Calculated properties

When Ag1 As2 La1 Zn1 (P3m1) (under +1.8% shear between [1-100] and [0001]) is calculated with HSE06@PBE, the calculated smallest direct gap is 0.699 eV.
When wurtzite CuCl (P6_3mc) is calculated with rSCAN, the calculated smallest direct gap is 1.033 eV. When CuCl (F-43m) is measured, the band gap is 3.5 eV (direct, approximate).